Formula  Symmetry  Case  Functional  Calculated E_g [eV]
SrCo2Ga2  P4/nmm  -  HSE06  0.00
Mo₃N₂  #166  -  HSE12s  0.00
Sr₃Ca₃As₄P₂  #189  -  HSE06  0.74
Ga₂SeS  #6  -  HSE06+D3(BJ)  2.10
CuAsO2  P-1  sheet, 3 layers  HSE06+D3(BJ)  2.56
PtAg₈  #139  (001)-oriented surface, thickness t = 4.0 Å  HSE06  0.00
SrCaZnP₂  #36  (100)-oriented surface, thickness t = 8.2 Å  HSE06  1.38
NaZr₂AsTe₂  #166  (112̄0)-oriented surface, thickness t = 7.9 Å  r2SCAN  0.00
Ti₆Ga₂Se  #225  -  TM  0.21
In3Sb2  P-3m1  (10-10) surface, 17.0 Å film  PBEsol  0.00
Fe₂PtNi  #119  (100)-oriented surface, thickness t = 5.5 Å  HSEsol  0.00
RhCo4  R-3m  -  optB88-vdW  0.00
Mg₄ZnCd₃Te₈  #5  -  r2SCAN+D3(BJ)  2.14
Mg₂MnCl₆  #12  2D form, 2L  HSE06  4.93
Mg₂FeGa₃  #63  (110)-oriented surface, thickness t = 9.0 Å  PBEsol+DMFT  0.00
CaMgAuIn  C2/m  (110) surface, 4.1 Å film  r2SCAN+SOC  0.00